Calculated properties

Crystal, System, Functional, Remark, Smallest-magnitude principal value of the ³¹P hyperfine tensor [MHz], Intermediate-magnitude principal value of the ³¹P hyperfine tensor [MHz], Strongest principal phosphorus-31 hyperfine coupling [MHz]
GaP (gallium phosphide), "vacancy–Si complex (Vac(Ga)–Si(Ga)), charge 0, spin 1, about Cs symmetry, nucleus: P with 3 Ga at 2.33 to 2.35 Å, 3.59 Å from the atom with the most spin", HSE, the isotropic part lacks core polarization, 153, 155, 225